Computed values

r²SCAN run on LaCo2B2C (I4/mmm, tetragonal) finished: density = 6.85 g/cm³, energy above competing phases = 111 meV/atom, cohesive energy = 5.85 eV/atom, states at Fermi level = 0.35 per eV per atom
HSE06 with spin-orbit coupling run on YHTe (P-6m2, hexagonal) finished: excess of the least direct gap over the band gap with spin-orbit coupling in HSE06 = 0.00 eV
r2SCAN+rVV10 run on Rb2MgGeBr6 (P-3m1, trigonal) finished: volume = 32 Å³/atom
r²SCAN run on SrAl2O4 (I-4) finished: bulk modulus = 75 GPa
r²SCAN run on Na3Sc(BO3)2 (P2_1/c, monoclinic) finished: density = 2.79 g/cm³, energy above competing phases = 9 meV/atom, cohesive energy = 5.72 eV/atom
r2SCAN+rVV10 run on AcBrCl2 (Cmcm, orthorhombic) finished: density = 5.57 g/cm³, energy above competing phases = 4 meV/atom, cohesive energy = 4.75 eV/atom
r2SCAN+rVV10 run on In4TeSe5 (Pm, monoclinic) finished: volume = 29 Å³/atom
r2SCAN, averaged at 300 K run on SrPbTi2O6 (I4mm, tetragonal) finished: mean hole mass = 1.05 mₑ